Calculated properties

Task: estimate the HSE06 ΔSCF on r2SCAN+rVV10 geometries result for a surface Al atom (bonded to 5 O, and to N of the adsorbate; 1.9 Å below the adsorbate-free surface's top heavy atom) beside intact adsorbed pyridine on amorphous Al2O3 with 7.2 OH groups/nm² (adsorbed at a surface density of 0.90 × 10¹⁴ per cm²) (remark: one small patch, and a learned potential made the glass; the surface is metastable, as it has a lower form; its calibration, in a metal, may not carry over).
Answer: aluminum 2p3/2 ionisation energy referred to the adsorbate-free surface's vacuum level after calibration against a single measured line 79.65 eV

Q: What does PBEsol ΔSCF on r2SCAN+rVV10 geometries give for a surface Al atom (bonded to 6 Ni and 4 Al, and to In of the adsorbate; 0.1 Å below the adsorbate-free surface's top heavy atom; one of 2 alike) beside reacted InMe3 (split into C2H6In (on Al and Ni) and CH3 (on Al and Ni)) on bare NiAl(110) (coverage 1.08 per nm²) (remark: its lab check passed, but had no case like this; its calibration, in a metal, may not carry over; other products may be lower)?
A: The Al 2p3/2 core-electron binding energy (CEBE) from E_F on a scale anchored to one measured line is 72.48 eV.

Q: What does RPBE ΔSCF on r2SCAN+rVV10 geometries give for a surface Al atom (bonded to 6 Ru and 4 Al, and to 2 C and Ru of the adsorbate; 0.1 Å below the adsorbate-free surface's top heavy atom) beside reacted tricarbonyl(2,3-dimethylbutadiene)ruthenium (split into C8H10O2Ru (on Al and Ru) and CO (on Ru)) on clean RuAl(110) (adsorbed at a surface density of 1.00 × 10¹⁴ per cm²) (remark: its lab check passed, but had no case like this; its calibration, in a metal, may not carry over; other products may be lower)?
A: The Al 2p3/2 core-electron binding energy (CEBE) from E_F on a scale anchored to one measured line is 72.32 eV.

Q: What does HSE06 ΔSCF on r2SCAN+rVV10 geometries give for an Al atom (bonded to 2 C and Cl, and to N of the surface) of intact adsorbed AlMe2Cl on Si(100)-(2×1) with every dimer capped by one NH2 and one H, the NH2 groups aligned on one side of the row (adsorbed at a surface density of 0.85 × 10¹⁴ per cm²) (remark: its lab check passed, but had no case like this; its calibration, in a metal, may not carry over)?
A: The aluminum 2p3/2 ionisation energy referred to the adsorbate-free surface's vacuum level after calibration against a single measured line is 77.29 eV.

Task: estimate the PBEsol ΔSCF on r2SCAN+rVV10 geometries result for a surface Al atom (bonded to 2 Al, and to O and Mo of the adsorbate; 2.2 Å above the adsorbate-free surface's top heavy atom) beside the adsorbed product of the step MoO2Cl* → MoO2* + Cl* (earlier: MoO2Cl2 dissociates at its bond to Cl) on pristine aluminum (111) substrate (adsorbed at a surface density of 0.91 × 10¹⁴ per cm²) (remark: its lab check passed, but had no case like this; the product may have lower forms).
Answer: Al 2p3/2 core-electron binding energy (CEBE) from E_F on a scale anchored to one measured line 72.82 eV and aluminum 2p3/2 core-electron binding energy shift (ΔCEBE) from the same level in the substrate 0.18 eV

Q: What does r2SCAN ΔSCF on r2SCAN+rVV10 geometries give for an Al atom (bonded to 3 C, and to O of the surface) of intact adsorbed AlEt3 on amorphous InGaZnO4 with 6.9 OH groups/nm² (adsorbed at a surface density of 0.86 × 10¹⁴ per cm²) (remark: its lab check passed, but had no case like this; one small patch, and a learned potential made the glass; the surface is metastable, as it has a lower form; its calibration, in a metal, may not carry over; at best metastable, as a reacted form is lower)?
A: The aluminum 2p3/2 ionisation energy referred to the adsorbate-free surface's vacuum level after calibration against a single measured line is 76.76 eV.

Task: estimate the PBEsol ΔSCF on r2SCAN+rVV10 geometries result for a surface Al atom (bonded to 3 N, and to Br of the adsorbate; 0.1 Å below the adsorbate-free surface's top heavy atom) beside intact adsorbed HBr on clean AlN(10-10) (adsorbed at a surface density of 1.08 × 10¹⁴ per cm²) (remark: its lab check passed, but had no case like this; its calibration, in a metal, may not carry over; at best metastable, as a reacted form is lower).
Answer: aluminum 2p3/2 ionisation energy referred to the adsorbate-free surface's vacuum level after calibration against a single measured line 78.11 eV

Task: estimate the r2SCAN ΔSCF on r2SCAN+rVV10 geometries result for an Al atom (in CH3Al; bonded to C, and to 4 Mo of the surface) of reacted AlHMe2 (split into CH3Al (on Mo), H (on Mo) and CH3 (on Mo)) on pristine molybdenum (110) substrate (adsorbed at a surface density of 0.89 × 10¹⁴ per cm²) (remark: its lab check passed, but had no case like this; its calibration, in a metal, may not carry over; other products may be lower).
Answer: Al 2p3/2 core-electron binding energy (CEBE) from E_F on a scale anchored to one measured line 71.85 eV

Task: estimate the r2SCAN ΔSCF on r2SCAN+rVV10 geometries result for an Al atom (bonded to 3 C, and to 2 Ni of the surface) of intact adsorbed AlMe3 on clean NiSi(010) (Pnma setting, b the shortest axis) (adsorbed at a surface density of 0.89 × 10¹⁴ per cm²) (remark: its lab check passed, but had no case like this; the thin slab distorts; the surface is metastable, as it has a lower form; its calibration, in a metal, may not carry over; at best metastable, as a reacted form is lower).
Answer: Al 2p3/2 core-electron binding energy (CEBE) from E_F on a scale anchored to one measured line 72.90 eV

Task: estimate the PBEsol ΔSCF on r2SCAN+rVV10 geometries result for an Al atom (bonded to 2 C and Cl, and to O of the surface) of intact adsorbed AlMe2Cl on dried a-SiO2 slab with a free OH coverage of 1.4 nm⁻² and strained Si exposed at the surface (adsorbed at a surface density of 0.69 × 10¹⁴ per cm²) (remark: its lab check passed, but had no case like this; one small patch, and a learned potential made the glass; the surface is metastable, as it has a lower form; its calibration, in a metal, may not carry over; at best metastable, as a reacted form is lower).
Answer: aluminum 2p3/2 ionisation energy referred to the adsorbate-free surface's vacuum level after calibration against a single measured line 79.64 eV

Task: estimate the RPBE ΔSCF on r2SCAN+rVV10 geometries result for an Al atom (bonded to 3 C) of gaseous triethylaluminium (AlEt3) (gas phase, single molecule) (remark: its lab check passed, but lacked some of these elements; its calibration, in a metal, may not carry over).
Answer: Al 2p3/2 BE (vs. E_vac, one-point calibration to experiment) 78.85 eV

Task: estimate the PBEsol ΔSCF on r2SCAN+rVV10 geometries result for an Al atom (in C2H6Al; bonded to 2 C, and to Ge of the surface) of reacted AlMe3 (split into C2H6Al (on Ge) and CH3 (on Si)) on Si0.5Ge0.5(100)-(2×1) slab whose dimer atoms each carry one H (adsorbed at a surface density of 0.82 × 10¹⁴ per cm²) (remark: its lab check passed, but had no case like this; one random arrangement of the alloy; its calibration, in a metal, may not carry over; other products may be lower).
Answer: aluminum 2p3/2 ionisation energy referred to the adsorbate-free surface's vacuum level after calibration against a single measured line 77.57 eV

Q: What does RPBE ΔSCF on r2SCAN+rVV10 geometries give for an Al atom (bonded to O and 2 C, and to N of the surface) of intact adsorbed AlMe2(OiPr) on bare TiN(100) (coverage 0.86 per nm²) (remark: its lab check passed, but had no case like this; its calibration, in a metal, may not carry over; the hole is probably overscreened in this small cell)?
A: The Al 2p3/2 core-electron binding energy (CEBE) from E_F on a scale anchored to one measured line is 73.79 eV.